First-principles data

formula & symmetry & case & experiment & theory & remark & result \\
\hline
gas-phase ion-pair formation e⁻ + acnac → CH3C(O)CHC(CH3)NCH2⁺ + H⁻ + e⁻ & - & parent molecule: the neutral radical of the 4-methylamino-3-penten-2-onato ligand & - & PBE0-D3(BJ)//ωB97X-D3(BJ) & not checked against measurements & thermodynamic threshold energy at 0 K 9.32 eV \\
Cu & Fm-3m & (331) surface, unreconstructed, vicinal to (111) & Cu (Fm-3m): work function = 4.8 eV (photoelectric) & LDA on rescaled PBEsol geometries & not checked against measurements & WF 4.81 eV \\
In-Ga-Zn oxide (amorphous, 1:2:1 metal atomic ratio) & - & O atom (bonded to 2 In and 2 Ga at 1.87 to 2.48 Å), defect-free, melt-quenched sample 1 & - & LAK on r2SCAN geometries & such values missed their lab check; a learned potential made the glass & C_Q(¹⁷O) 2.54 MHz \\
amorphous Al2O3 on amorphous SiO2 & - & Al atom (bonded to 4 O at 1.73 to 1.80 Å; 2.4 Å from the defect's centre; 0.9 Å into the amorphous Al2O3 from the interface) at interstitial H (charge +1; 0.4 Å into the amorphous Al2O3 from the interface) in a stack & - & PBEsol ΔSCF on HSE06 geometries & atoms' shifts narrowly missed their lab check; one small model of the interface; the frozen core made Al's shifts 12% off in test molecules & Al 2p CLS vs. the same atom with the defect absent 1.41 eV; Al 2p ΔBE, initial-state part (with defect minus without, same atom) 1.39 eV; final-state component of the Al 2p CLS vs. the same atom in the defect-free cell 0.02 eV \\
Mo(C6H6)2/θ-TaN(0001), bare Ta termination & - & molecularly adsorbed at 1.12 per nm² & - & r2SCAN+rVV10 & partly dissociated, with a bond stretched by over 18%; the surface is metastable, as it has a lower form & shortest bond from adsorbate Mo to surface Ta 2.84 Å; shortest bond from adsorbate C to surface Ta 2.22 Å; shortest bond from adsorbate H to surface Ta 1.97 Å; largest change in Mo-C bond length on adsorption 0.639 Å; largest change in C-H bond length on adsorption 0.097 Å; largest change in C-C bond length on adsorption 0.078 Å \\
ordered Ga0.125Al0.875N & Cm, No. 8 & interstitial Ti, alloy with an ordered atomic arrangement & - & r2SCAN with HSE06 band edges & a lower state may be missing; less sure for a partly filled d or f shell; the host's gap may be too narrow & (+2/+1) CTL above the VBM 3.71 eV; (+2/+1) CTL below the CBM 1.52 eV; (+1/0) CTL above the VBM 4.03 eV; (+1/0) CTL below the CBM 1.20 eV \\
2×1 reconstruction of the clean Ge(001) surface & - & reaction AsH2C(CH3)3(g) → AsHC(CH3)3* + H* (dissociative adsorption) at the two atoms of one dimer (bare Ge and bare Ge), A = 2.56 nm² per surface cell & - & r2SCAN+rVV10 & not checked against measurements & reactant adsorption energy (negative if bound) -1.29 eV; reaction energy from separated reactants to product -1.93 eV \\
cubic diamond (carbon) & - & substitutional Mg dopant, charge -1, spin 1/2, about C3v symmetry, nucleus: C with 3 C at 1.48 to 1.49 Å and 1 Mg at 1.83 Å, 3.03 Å from the atom with the most spin, mean of 3 alike & - & r2SCAN on HSE06 geometries & - & Voronoi spin population of the atom 0.045 electrons \\